the [CeBr(H2O)8]³⁺ complex in water (tricapped trigonal prismatic, singlet) was studied in ωB97M-V/SMD//B3LYP-D4 with 12 explicit outer waters, where its combined IAO charge of all outer-sphere H2O molecules equals 0.85 e.
the aqueous species Ge(C6H4NO2)(OH)4⁻ (octahedral, singlet, ligand bound by 1 carboxyl O and 1 ring N; ligand, in any protonation state: picolinate) was studied in ωB97M-V/SMD//B3LYP-D4 with 12 explicit outer waters, where its combined IAO charge of all outer-sphere H2O molecules equals -0.44 e.